Simulation summary

r2SCAN-L predicts that cubic MnPd$_{2}$In [Fm$\bar{3}$m] has a net magnetic moment μ of 1.08 μB/atom.